bare monoclinic HfO2(-111), surface Hf atom (bonded to 5 O, and to N of the adsorbate; 1.1 Å below the adsorbate-free surface's top heavy atom) beside the adsorbed product of the step Hf(NMe2)3* → Hf(NMe2)2* + NMe2* (earlier: Hf(NMe2)4 dissociates at its bond to NMe2), coverage 0.76 per nm² | PBEsol ΔSCF on r²SCAN+rVV10 geometries (remark: its lab check passed, but had no case like this; the product may have lower forms; less sure for a transition metal in a compound) | Hf 4f7/2 binding energy shift relative to the substrate peak: -0.03 eV